KCs2I3 [P-3m1] by r2SCAN → effective mass of electrons 0.35 m_e
Sn2Ta2S7Se [P3m1], P_S defect (site 1 of 7), 1 in 28 by optB88-vdW → DOS near E_F (about ±0.4 eV) 0.340 states/eV per atom
In2GaP2Sb [Cm], (010) surface, 4.2 Å film by HSE12s → theoretical band-gap energy 2.2 eV
Ac2S2Te [P-3m1], (10-11) surface, 11.1 Å film by HISS → theoretical band-gap energy 1.8 eV
PbIn2CaBr6 [R3] by SevenNet-0 (machine-learned potential) → volume 38 Å3/atom
GaAgPdPt [P4mm], Pb_Ga defect, 1 in 8 by PBEsol → DOS near E_F (about ±0.4 eV) 0.285 states/eV per atom
(110) Fe4MoV5 surface [P4/mmm], 6.2 Å film by PBEsol → DOS near E_F (about ±0.2 eV) 0.982 states/eV per atom, largest atomic spin magnetic moment 0.000 μ_B
Al9CuMo2 [P312], neutral V_Mo defect (next to 12 Al), 36-atom cell by r²SCAN+SOC → DOS near E_F (about ±0.4 eV) 0.437 states/eV per atom
Ba2MnB2O6 [C2/m], (010) surface, 8.0 Å film by HISS (remark: not the ground state) → largest atomic spin magnetic moment 4.431 μ_B
(110) ZnCsI3 surface [C2/m], 8.2 Å film by HSE06 → theoretical minimum direct band gap 4.538 eV
Ge2Si [P-3m1], neutral Li interstitial, 24-atom cell, Ge-rich by OFR2 (remark: doubtful: it includes the strain energy of another functional's geometry) → ΔE_f 0.3 eV
(010) PtPd2Ge2 surface [Cmc2_1], 13.6 Å film by PBEsol → DOS near E_F (about ±0.2 eV) 0.303 states/eV per atom
MgCdTe2 [C2/m], neutral Mg-on-Cd antisite, 48-atom cell, from the pure elements by LDA → ΔE_f -1.1 eV
Cu2Ru3Ir [P-3m1] by MACE-MPA-0 (machine-learned potential) → G_H 118.1 GPa, VRH-averaged elastic modulus E 304.3 GPa, elastic constant C11 464.2 GPa, elastic constant C12 161.3 GPa, elastic constant C13 133.9 GPa, elastic constant C33 381.1 GPa
Sn12AuPd6 [R-3], neutral Au_Sn defect (4-fold site), 38-atom cell, from the pure elements by PBEsol (remark: doubtful) → ΔE_f 0.6 eV
(010) BiInO4 surface [Cmmm], 10.6 Å film by PBEsol → VBM depth below vacuum 7.3 eV
Ca3PdIn3Sn2 [P-62m] by rev-vdW-DF2 (remark: doubtful: it includes the strain energy of another functional's geometry) → formation energy -0.6 eV/atom
PtHf3S4Te4 [P2/m], neutral S_i defect, 24-atom cell by r²SCAN+D3(BJ) → maximum host-atom displacement 1.198 Å
AuCu4Sn [F-43m], In substituting for Sn, 1 in 4 by PBEsol → DOS near E_F (about ±0.4 eV) 0.369 states/eV per atom
In3Ga3AlSb7 [Cm], neutral H interstitial, 42-atom cell by r²SCAN+D3(BJ)-ATM → theoretical energy separation between the highest filled and lowest empty states 0.000 eV
HfNb2AlC2 [P63/mmc], Cr substituting for Nb, 8.33% Cr by HSE06 → DOS near E_F (about ±0.4 eV) 0.236 states/eV per atom, spin polarisation in the vicinity of the Fermi level -6.15 %, total magnetic moment per cell 3.069 μ_B, largest atomic spin magnetic moment 2.767 μ_B
Sn6V6Gd [P6/mmm], Pb_Sn defect (6-fold site), 1 in 18 by PET-OMat-S (machine-learned potential) → ΔE_sub 1.0 eV
(11-20) Sn2SrAs2 surface [R-3m], 8.4 Å film by r2SCAN → specific surface energy 0.6 J m⁻²
(10-10) NiScLaP2 surface [P6_3mc], 13.8 Å film by r2SCAN → DOS near E_F (about ±0.2 eV) 0.388 states/eV per atom